Computed values

* barium monoferrite (BaFe$_2$S$_4$): PBE calculated E$_{gap}$ 0.48 eV
* Sr$_2$RuH$_4$ (I4/mmm): r2SCANh formation energy -0.57 eV per atom
* Rb$_3$AgO (Pm-3m): r²SCAN formation energy -0.58 eV per atom
* CsInBr$_3$ (I4/m): r2SCAN+rVV10 cell volume per atom 36.9 Å^3/atom
* LiBa2AlGe2 (P-4m2): PBE calculated E$_{gap}$ 0.00 eV
* Li$_2$MgAl (Fm-3m): r²SCAN formation energy -0.10 eV per atom
* HfSiSe (P4/nmm): r²SCAN shear modulus 44.4 GPa, Young's modulus 103 GPa
* Cs$_2$AgCrI$_6$ (R-3m): r2SCAN+rVV10 total magnetic moment per atom 0.00 μB per atom
* cubic V$_3$Si, element: N: r²SCAN avg. E$_{bind}$ of interstitial N 2.10 eV per atom, relative volume change on filling with nitrogen 13.7 %, energy of the N-filled structure relative to competing phases 84 meV/atom
* Li$_2$Fe$_4$O$_7$ (P2$_1$): r2SCAN+U ρ 3.59 g/cm^3, E$_{compound}$ − E$_{competing}$ phases 86 meV/atom
* Ni$_2$As (P4/nmm): r²SCAN formation energy -0.21 eV per atom
* ordered In$_{0.5}$Al$_{1.5}$O$_3$ (R32): PBE ρ 4.95 g/cm^3, E$_{compound}$ − E$_{competing}$ phases 65 meV/atom, cohesive energy E$_c$ 5.69 eV per atom
* Tl$_2$ScInSe$_4$ (P2/m): r2SCAN+rVV10 cell volume per atom 26.3 Å^3/atom
* V$_3$O$_7$ (P6$_3$/m): r2SCAN+U (remark: the magnetic order is undecided) total magnetic moment per atom 0.10 μB per atom
* TlSbO3 (I4132): HSE06 calculated smallest direct gap 3.16 eV
* AuMo$_2$S$_4$Br (Pmm2): r²SCAN cell volume per atom 22.2 Å^3/atom